Calculated properties

Compound  Space group  Theory  Modulus of elasticity in shear [GPa]  Young's modulus E [GPa]
Bi3Sr4  I-43d, no. 220  r²SCAN+rVV10  17  43
Ti8VB18  R-3m  r2SCAN meta-GGA  265  596
AlZr3C2 MAX phase  -  r2SCAN meta-GGA  113  271
Sn5In6Ni6Co3Rb2  R-3m, no. 166  r²SCAN+rVV10  32  79
K3Bi2(PO4)3  C2/c  r2SCAN meta-GGA  34  84
ZrPa2N3  P63/mmc, no. 194  r2SCAN meta-GGA  119  305
Sn3Cu3Ir4Zr4Sc3Sb4  C2, no. 5  r2SCAN meta-GGA  67  171
Be2ZrC2  P-3m1, no. 164  r2SCAN meta-GGA  201  460
PtSeS  P3m1, no. 156  r²SCAN+rVV10  34  82
Th2CsTe3  P4/mmm, no. 123  r2SCAN meta-GGA  33  80
GaCo3Th2  P63/mmc, no. 194  r2SCAN meta-GGA  41  109
Bi2MgLa4  I-42d, no. 122  r2SCAN meta-GGA  17  45
Cu4Ge  I4/m, no. 87  r2SCAN meta-GGA  48  130
Fe2NiAsTe2  Pm, no. 6  r2SCAN meta-GGA  12  30
Ga13In2Ni12Hf  I-4m2, no. 119  r²SCAN+rVV10  46  125
Ta10Mg21N30  P-1, no. 2  r2SCAN meta-GGA  139  330